DFT results

r²SCAN predicts that the (0 0 1) facet of orthorhombic CuPt₃Mn (space group No. 63) (film 3.9 angstroms in thickness) (remark: not the ground state) has a DOS near EF (about ±0.2 eV) of 0.763 states/eV per atom, an electron spin polarization in an energy window around EF of 2.35 % and a largest single-site spin moment (m_max) of 4.389 μ_B.

r²SCAN+rVV10 predicts that rhombohedral Pd₃Co₅ (space group No. 160) has a DOS near EF (about ±0.2 eV) of 0.817 states/eV per atom, an electron spin polarization in an energy window around EF of -64.98 % and a largest single-site spin moment (m_max) of 2.158 μ_B.